GdCdGa (space group P-62m) / r2SCAN (remark: the magnetic order is undecided) / maximum local magnetic moment 7.17 Bohr magnetons / magnetization 0.00 T / magnitude of the spin polarisation P at the Fermi energy 0.00 % / E(lowest non-FM order) − E(FM) -24 meV per magnetic atom